formula & system & theory & remark & result \\
\hline
AlN(10$\bar{1}$0) fully covered with Al-NH$_{2}$ and N-H groups (one NH$_{2}$ per top Al, one H per top N) & Si atom (bonded to 2 H and 2 Cl, and to 2 N of the surface) of intact adsorbed SiH2Cl2, coverage = 1.08/nm2 & HSE06 ΔSCF on r²SCAN+rVV10 geometries & not checked against measurements; partly dissociated, with a bond stretched by over 18% & core-level Si 2p3/2 binding-energy shift (relative to Si bonded to 2 H and 2 Cl in gaseous SiH2Cl2) -3.61 eV \\
α-Al$_{2}$O$_{3}$ with a hydroxylated (1$\bar{1}$02) facet carrying terminal OH at 4.1 nm⁻² and bridged OH at 4.1 nm⁻² & Si atom (in Cl3Si; bonded to 3 Cl, and to O of the surface) of reacted SiCl4 (split into Cl3Si (on O) and Cl (on Al)), coverage = 0.82/nm2 & HSE06 ΔSCF on r²SCAN+rVV10 geometries & not checked against measurements; other products may be lower & core-level Si 2p3/2 binding-energy shift (relative to Si bonded to 4 Cl in gaseous SiCl4) -0.74 eV \\
hydroxylated anatase TiO$_{2}$(001) slab with 4.7 terminally bound OH per nm² of surface & Si atom (in SiH3; bonded to 3 H, and to O of the surface) of the adsorbed product of the step O-H* + SiH3(NiPr2) → O-SiH3* + HNiPr2, coverage = 0.78/nm2 & HSE06 ΔSCF on r²SCAN+rVV10 geometries & not checked against measurements; the real surface's full reconstruction is left out; the product may have lower forms & core-level Si 2p3/2 binding-energy shift (relative to Si bonded to 3 H and N in gaseous SiH3(NiPr2)) 0.28 eV \\
bare monoclinic HfO2(-111) & Si atom (bonded to H and 3 N, and to O of the surface) of intact adsorbed SiH(NMe2)3, coverage 0.76 per nm² & PBEsol ΔSCF on r²SCAN+rVV10 geometries & not checked against measurements & core-level Si 2p3/2 binding-energy shift (relative to Si bonded to H and 3 N in gaseous SiH(NMe2)3) 0.70 eV \\
Ru(0001), with a full layer of H in fcc hollows & Si atom (in C8H23N2Si; bonded to 2 H and 2 N, and to 2 Ru of the surface) of reacted SiH2(NEt2)2 (turned into C8H23N2Si (with H from the slab, on Ru)), coverage 0.63 per nm² & PBEsol ΔSCF on r²SCAN+rVV10 geometries & not checked against measurements; other products may be lower & core-level Si 2p3/2 binding-energy shift (relative to Si bonded to 2 H and 2 N in gaseous SiH2(NEt2)2, after adding the adsorbate-free surface's work function) 0.02 eV \\
pristine (10$\bar{1}$0)-oriented slab of wurtzite-phase ZnO & Si atom (in Cl3Si; bonded to 3 Cl, and to Zn of the surface) of the adsorbed product of the step SiCl3* → SiCl2* + Cl* (earlier: Si2Cl6 dissociates at its bond to SiCl3; SiCl3 = trichlorosilyl), coverage = 0.75/nm2 & HSE06 ΔSCF on r²SCAN+rVV10 geometries & not checked against measurements; the product may have lower forms & core-level Si 2p3/2 binding-energy shift (relative to Si bonded to 3 Cl and Si in gaseous Si2Cl6) -2.17 eV \\